Calculated properties

We ran PBE0 on cubic silicon hexaboride (remark: from a calculation that gave no moduli) and found that its elastic stiffness coefficient c11 is 439 GPa, its elastic stiffness coefficient c12 is 20.8 GPa, its elastic stiffness coefficient c13 is 20.8 GPa, its elastic stiffness coefficient c33 is 439 GPa, its elastic stiffness coefficient c44 is -11.4 GPa and its elastic stiffness coefficient c66 is -11.4 GPa.